First-principles data

We ran r2SCAN ΔSCF on r2SCAN+rVV10 geometries on a surface W atom (bonded to H and 10 W, and to Ta of the adsorbate; 0.1 Å above the adsorbate-free surface's top heavy atom) beside intact adsorbed Ta(NMe2)5 on adsorbate-free W (110) facet (areal coverage of 0.88 per square nanometer) (remark: its lab check passed, but had no case like this; partly dissociated, with a bond stretched by over 18%; at best metastable, as a reacted form is lower) and found that its core-level W 4f7/2 binding energy (from the Fermi level, calibrated to one measured line) is 31.19 eV, its core-level W 4f7/2 binding-energy shift (relative to the substrate's own line) is -0.20 eV, its initial-state part of the W 4f7/2 shift (relative to the substrate's own line) is -0.05 eV and its final-state (screening) part of the W 4f7/2 shift (relative to the substrate's own line) is -0.15 eV.